Simulation summary

With PBEsol, we obtain for a V_Ge (q = 0) center in ordered Sn0.5Ge0.5O2 (C2/m) (pure-element reservoirs, 36-atom supercell) a defect formation energy of 11.3 eV. With PET-MAD-S 1.6 (machine-learned potential), we obtain for a neutral Ag-on-Ba antisite in BaAgO2 (P4/mmm) (32-atom cell, from the pure elements) a defect formation energy of 7.0 eV. Calculations on a V_Al (q = 0) center (site 4 of 4) in Ga3Al4P6As (R3m) (pure-element reservoirs, 42-atom supercell) with PBEsol (remark: doubtful) yield a defect formation energy of 5.0 eV. Calculations on a V_Se (q = 0) center (site 6 of 7) in Sn2Ge2SSe7 (P3m1) (pure-element reservoirs, 36-atom supercell) with rev-vdW-DF2 yield a defect formation energy of 1.0 eV.